Calculated properties

TASK predicts that a Si vacancy holding 2 added H near the interface of SiO2 on Si0.75Ge0.25(001) with the in-plane lattice of Si (in the Si0.75Ge0.25, 0.9 Å away from interface 1) (remark: one site in one model; shallow levels aren't counted; includes a wider rearrangement of the stack) has a stable charge state q for E_F anywhere in the Si0.75Ge0.25 band gap of 0.00 e.